Computed values

We ran MEAM (force field) on tetragonal Mn-Fe-Ni compound MnFe3Ni (I4mm) and found that its volume is 11.8 Å³/atom. We ran HISS on the (010) surface of Mg2GeSiO6 (P21/c) (7.6 Å film) (remark: doubtful: it includes the strain energy of another functional's geometry) and found that its surface energy is 1.56 J/m2. We ran HSE06+D3(BJ) on a P substitutional on S (site 4 of 7) in trigonal NbW3S7Te (P3m1) (1 out of 21) and found that its substitution energy is 1.89 eV. We ran r²SCAN on a neutral Mg antisite on the Pd site in tetragonal Sr-Mg-Pd compound SrMg4Pd2 (P42/mnm) (28-atom supercell, referenced to the pure elements) and found that its formation energy is 1.95 eV. When the (0001) surface plane of rhombohedral MgCoO3 (magnesium cobalt oxide) (R-3) (9.0 Å thick layer) is calculated with optPBE-vdW, the work function is 7.20 eV. We ran GGA-PBEsol on the (100) surface of tetragonal CrB (I41/amd) (5.8 Å film) and found that its surface energy is 4.48 J/m2. When Hg2Al3GaSe4Te4 (C2) is calculated with GAM, the hole mass (harmonic mean over directions) is 0.304 m_e. We ran GGA-PBEsol on a Si substitutional on C in trigonal Hf6C (hafnium carbide) (P-31m) (1 out of 4) and found that its substitution energy is 2.63 eV. We ran GGA-PBEsol on orthorhombic Fe-Al compound Fe5Al6 (Immm) and found that its magnetic moment is 0.38 μB/atom. When monoclinic Y6P5As (010) (C2/m) (11.9 Å thick layer) is calculated with r2SCAN+SOC, the work function is 3.76 eV. When a neutral Rb monovacancy in monoclinic CsRbAg2HfSe4 (P2) (36-atom supercell, referenced to the pure elements) is calculated with r2SCAN+D3(BJ), the formation energy is 3.51 eV. When rhombohedral Hf2AsP (10-10) (R-3m) (4.3 Å thick layer) is calculated with GGA-PBEsol, the density of states within about 0.2 eV of the Fermi level is 0.577 states/eV per atom. We ran r2SCAN+rVV10 on the (110) surface of V2WFe (Fm-3m) (6.2 Å film) (remark: doubtful) and found that its density of states within about 0.2 eV of the Fermi level is 0.770 states/eV per atom, its spin polarisation near the Fermi level is -20.54 % and its largest spin moment on one atom is 2.716 μB. We ran MS-B86bl on NbCuTe2 (P21/m) and found that its theoretical band gap is 0.00 eV. We ran AM05 on scheelite-type NaReO4 (001) (8.7 Å thick layer) and found that its theoretical smallest direct gap is 3.649 eV. When a two-dimensional (2D) nanosheet of tetragonal Sr2ZnO2I2 (I4/mmm) (number of layers: 1) is calculated with GGA-PBEsol, the electron affinity is 3.64 eV. We ran r²SCAN on tetragonal Rh-Ni compound Rh8Ni (110) (I4/mmm) (16.9 Å thick layer) and found that its mean distance to the nearest neighbour is 2.618 Å, its distance between the film's outermost nuclei is 14.93 Å and its shortest distance between two atoms is 2.569 Å. We ran mBJ on hafnon (HfSiO4) and found that its theoretical widest gap near the Fermi level is 7.147 eV and its theoretical gap between filled and empty levels is 7.147 eV. In experiments on HfSiO4 (amorphous), the band gap is 6.0 eV. We ran GGA-PBEsol on the (0001) surface plane of rhombohedral V3N2 (vanadium nitride) (R-3c) (4.7 Å thick layer) and found that its density of states within about 0.2 eV of the Fermi level is 1.344 states/eV per atom. When monoclinic Ba4PbAt4 (110) (C2/m) (9.6 Å thick layer) is calculated with GGA-PBEsol, the surface energy is 0.38 J/m2. We ran HSE06 on the (11-20) surface of Na2SrO2 (P-3m1) (9.4 Å film) and found that its ionization potential is 4.29 eV. We ran PBEsol+DMFT on a neutral Sr vacancy (site 2 of 2) in Sr3NbFe2O9 (P-3m1) (45-atom cell) and found that its largest lasting moment of a d shell in the paramagnet is 4.198 μB and its largest instantaneous moment of a d shell is 4.296 μB. When cubic Hf-Au-Zn compound HfAu2Zn (110) (Fm-3m) (9.2 Å thick layer) is calculated with HSE06, the density of states within about 0.2 eV of the Fermi level is 0.411 states/eV per atom. When trigonal Rh-Cu compound Rh2Cu (P-3m1) is calculated with HSE06, the density of states within about 0.4 eV of the Fermi level is 0.816 states/eV per atom.